Computed values

When a shorted Hf<sub>0.5</sub>Zr<sub>0.5</sub>O<sub>2</sub>-based FeCAP (Pca21 phase, (111) orientation) with Rh(111) electrodes (6 cation planes thick, ordered alloy, fcc Rh strained to fit the film, abrupt single-domain model, polarization counted from cubic fluorite, with 1/2 O added and 1/2 H added for each outermost cation at its top interface, polarized toward the top interface) is calculated with r2SCAN+rVV10 (remark: not checked against measurements; includes any change in the interface's reconstruction), the energy change from the stoichiometric interface (relative to O2 and H2 at 0 K, uncorrected) is -2.94 eV per OH added.